## Pu₂Cl₂F₃ (space group No. 12)
r2SCAN meta-GGA results
E above hull: 16 meV atom⁻¹
cohesive energy Ec: 5.06 eV atom⁻¹
calculated density: 7.93 g/cm³
formation energy E_f calculated with spin–orbit coupling (SOC): -3.312 eV atom⁻¹

## Nb2CrMn (space group P4/mmm)
r2SCAN meta-GGA results
niobium electric field gradient (Vzz): 0.05 ×10²¹ V/m²
η of the EFG at Nb: 0.00
magnitude of e²qQ/h at the Nb site: 0.397 MHz
position of the highest-frequency peak in the niobium NQR spectrum: 0.066 MHz
chromium electric field gradient (Vzz): 1.15 ×10²¹ V/m²
η of the EFG at Cr: 0.00

## Ca2AuAl (space group P21/m)
r2SCAN meta-GGA results
lightness (L*): 83
color coordinate a*: 4
b* value: 9
CIELAB chroma C*: 9

## CrV₂Te₆ (space group No. 12)
r2SCAN+rVV10 results
density of states at the Fermi energy including spin-orbit interaction: 0.42 per eV per atom

## Li2Mn3GaO8 (space group C2/m)
r2SCAN+U results
computed lowest direct bandgap: 1.33 eV

## Ca₂MgPt₄Ga₃ (space group No. 115)
r2SCAN meta-GGA results
shortest Pt–Ga bond length: 2.49 angstrom
shortest Mg–Pt bond length: 2.61 angstrom
shortest Ca–Pt bond length: 3.15 angstrom

## LiTbCu₂P₂ (space group No. 164)
r2SCAN meta-GGA results
average QTAIM atomic volume of Li: 3.1 Å³
average QTAIM atomic volume of Tb: 16.1 Å³
average QTAIM atomic volume of Cu: 13.6 Å³
average QTAIM atomic volume of P: 21.8 Å³

## Cs3CeBi2Se6 (space group C2/m)
r2SCAN+rVV10 shifted to the HSE06 gap results
computed offset of the absorption onset above the band gap: 1.62 eV
photon energy at which the direct absorption coefficient reaches 10 μm⁻¹: 4.37 eV
direct optical absorption coefficient α at λ = 589 nm: 0.00 per μm
ideal PCE at 0.5 μm absorber thickness (direct transitions only): 1.7 %

## K₂CaZnAs₂ (space group No. 72)
r2SCAN+rVV10 shifted to the HSE06 gap results
computed offset of the absorption onset above the band gap: 0.34 eV
photon energy at which the direct absorption coefficient reaches 10 μm⁻¹: 2.49 eV
direct optical absorption coefficient α at λ = 589 nm: 3.4 per μm
ideal PCE at 0.5 μm absorber thickness (direct transitions only): 19.0 %

## RbHgPdBr₅ (space group No. 15)
r2SCAN+rVV10 results
E_f: -0.81 eV atom⁻¹

## Mg₇Zn₂ (space group No. 164)
r2SCAN meta-GGA results
volume: 20.2 Å3/atom

## FrRb₂At₃ (space group No. 164)
r2SCAN+rVV10 results
average QTAIM atomic volume of Fr: 48.2 Å³
average QTAIM atomic volume of Rb: 31.7 Å³
average QTAIM atomic volume of At: 70.9 Å³